B-Nb₂O₅ (No. 15), N at the O position, 8f Wyckoff site, 2 Nb neighbours, mean distance 1.94 Å; DD-RSH-CAM (remark: this charge state isn't settled); shortest N–O bond length, q = +7: 1.18 Å; distance of the N atom from the lattice site, charge +7: 2.68 Å; shortest N–O bond length, q = +5: 1.18 Å; distance of the N atom from the lattice site, charge +5: 1.80 Å; shortest N–Nb bond length, q = -1: 1.76 Å; distance of the N atom from the lattice site, charge -1: 0.05 Å
MgZnO2 (Pmc21), N on O's site, an ordered alloy, on the 2a site with 2 Mg + 2 Zn neighbours at a mean 1.98 Å; DD-RSH-CAM; shortest N–O bond length, q = +5: 1.22 Å; distance of the N atom from the lattice site, charge +5: 1.66 Å; shortest N–O bond length, q = +4: 1.32 Å; distance of the N atom from the lattice site, charge +4: 1.60 Å; shortest N–O bond length, q = +3: 1.23 Å; distance of the N atom from the lattice site, charge +3: 0.76 Å